Computed values

DFT-LDA run on layered hexagonal (held flat) ZnO with Be on 8.33% of the cation sites, clamped to the wurtzite phase's (0001) plane at +1% biaxial strain, one quasi-random Zn44Be4O48 cell (remark: not checked against measurements) finished: total energy difference with respect to the wurtzite-phase film = 219.7 meV per formula unit
HSE06 on r2SCAN+rVV10 geometries run on Al0.75Sc0.25N with 6.25% cation-site Si doping compensated by 2.08% cation-site vacancies in the layered-hexagonal (h-BN-type) phase, layers held planar, film constrained in plane to the (0001) net of the wurtzite phase, equibiaxial strain 0%, alloy modeled by one Al32Sc12Si3N48 SQS (remark: not checked against measurements) finished: total energy difference with respect to the wurtzite-phase film = 283.7 meV per formula unit